First-principles data

Q: What does r²SCAN give for Rb2Sn3O7 [Pnma]?
A: The net magnetic moment is 0.00 μB/atom.

Task: estimate the r²SCAN result for Sc3Te4 [I4/mmm].
Answer: net magnetic moment 0.00 μB/atom

Q: What does r2SCAN+U give for La2MnZrO6 [P21/c]?
A: The net magnetic moment is 0.00 μB/atom.

Task: estimate the r²SCAN result for Pt2Cu3 [R-3m].
Answer: net magnetic moment 0.00 μB/atom

Q: What does r2SCAN+rVV10 give for PrLuO3 [Pnma] (remark: 4f moments left out)?
A: The net magnetic moment is 0.00 μB/atom.

Q: What does HSE give for KTbTe4 [P4/nbm] (remark: 4f moments left out)?
A: The net magnetic moment is 0.00 μB/atom.

Task: estimate the HSE result for BaSr2O3 [Immm].
Answer: net magnetic moment 0.00 μB/atom

Task: estimate the r²SCAN result for Mn3Fe3Ga2 [P-6m2].
Answer: net magnetic moment 2.31 μB/atom

Q: What does r2SCAN+rVV10 give for simmonsite Na2LiAlF6?
A: The net magnetic moment is 0.00 μB/atom.

Task: estimate the r2SCAN+rVV10 result for Mg2HgCdTe4 [I-42m].
Answer: net magnetic moment 0.00 μB/atom

Task: estimate the r²SCAN result for Hf5O2 [C2/c].
Answer: net magnetic moment 0.00 μB/atom

Task: estimate the r²SCAN result for TlUO3 [Pm-3m].
Answer: net magnetic moment 0.00 μB/atom